Calculated properties

Task: estimate the r2SCAN meta-GGA result for Cm$_{2}$O$_{2}$Se (P$\bar{3}$m1).
Answer: average electron effective mass 0.75 m_e

Task: estimate the r²SCAN+rVV10 result for KLiPaS$_{3}$ (P2$_{1}$/m).
Answer: average electron effective mass 11.00 m_e

Task: estimate the r2SCAN meta-GGA result for Ba$_{3}$In$_{2}$O$_{5}$Cl$_{2}$ (I4/mmm).
Answer: average electron effective mass 0.34 m_e

Task: estimate the r²SCAN+rVV10 result for NaCeSe4 (P4/nbm).
Answer: average electron effective mass 0.87 m_e

Task: estimate the r²SCAN+rVV10 result for TlAsO$_{3}$ (R$\bar{3}$).
Answer: average electron effective mass 0.88 m_e

Q: What does r²SCAN+rVV10 give for C$_{17}$H$_{15}$N$_{2}$O$_{2}$ (Cc)?
A: The average electron effective mass is 24.00 m_e.

Q: What does r²SCAN+U+rVV10 give for CsNiBr$_{3}$ (P6$_{3}$/mmc)?
A: The average electron effective mass is 7.50 m_e.

Q: What does r²SCAN+rVV10 give for MnIrO$_{6}$ (C2)?
A: The average electron effective mass is 2.80 m_e.

Q: What does r²SCAN+U+rVV10 give for Cs2KMn3Cl9 (R3m)?
A: The average electron effective mass is 6.80 m_e.

Q: What does r2SCAN meta-GGA give for Ce$_{3}$Sb$_{2}$N$_{2}$ (C2/m)?
A: The average electron effective mass is 8.00 m_e.

Q: What does r²SCAN+rVV10 give for FrBrCl$_{3}$ (P1)?
A: The average electron effective mass is 0.64 m_e.

Task: estimate the r²SCAN+rVV10 result for Pt3TeS8 (R-3m).
Answer: average electron effective mass 0.47 m_e